crystal	symmetry	system	theory	remark	me* [mₑ]
ordered Ge0.375Si0.625	#8	-	GGA-PBE	doubtful	0.27
GaYO3	#161	-	GGA-PBE	-	0.44
ordered InSe0.5S0.5	#156	two-dimensional crystal, thickness 1 layer	vdW-DF-C09	-	0.21
GaAl4YN6	#5	-	GGA-PBE	-	0.29
ordered In0.75Ga0.25Se	#6	-	PBE+D3	-	0.07
Mg4Cd4Se3Te5	#6	-	PW91	-	0.13
GaIn5P6	#157	-	GGA-PBE	-	0.05
ordered MoS1.5Se0.5	#11	two-dimensional crystal, thickness 1 layer	optB88-vdW	-	0.48
PdFeAs2Se2	#4	-	GGA-PBEsol	doubtful: the gap is so narrow that the bands may be inverted	0.29
MoWS2Se2	#8	two-dimensional crystal, thickness 1 layer	r2SCAN meta-GGA	doubtful	0.53
Ga10P8SbAs	#6	-	GGA-PBE	doubtful: the gap is so narrow that the bands may be inverted	0.07
PbCsBr2Cl	#123	-	GGA-PBE	-	0.23
half-Heusler PtScSb	#216	-	r2SCAN meta-GGA	-	1.12
Y2InGa3N6	P31m	-	rev-vdW-DF2	-	0.16
Sr2F3Cl	#160	-	PBE+D3(BJ)	-	0.50
AlZnScO4	#74	-	DFT-LDA	-	0.39
ordered Na1.75Li0.25O	#215	-	LDA (VWN)	-	0.34
CdSnAsP	Cc	-	r2SCAN meta-GGA	-	0.03
ordered Sc0.6In0.4N	#12	-	GGA-PBEsol	-	0.47
GaB3N3As	Cm	sheet, 1 layer	DFT-LDA	-	0.58
Tl2RbCsCl6	#216	-	PBEsol+D3	-	0.29
TiZrSrBaO6	#216	-	SCAN	-	0.62
HgSbSeS2	-	two-dimensional crystal	PBEsol+D3	-	0.32
ordered Al0.75Ga0.25Se	-	two-dimensional crystal	GGA-PBE	-	0.49